PBEsol0 predicts that a neutral vacant Se site (Va_Se) (next to 3 Cd and 1 Hg) in Cd3HgSe2Te2 (Pm) (supercell of 32 atoms) has a calculated max. energy gap near EF of 1.794 eV and a calculated energy of the lowest unoccupied state relative to the highest occupied state of 1.794 eV. DFT-PBEsol gives TaNb3As4Se4 (C2) a DOS near EF (about ±0.4 eV) of 0.641 states/eV per atom and a max. Γ phonon freq. (computed cell) of 286.6 cm^-1.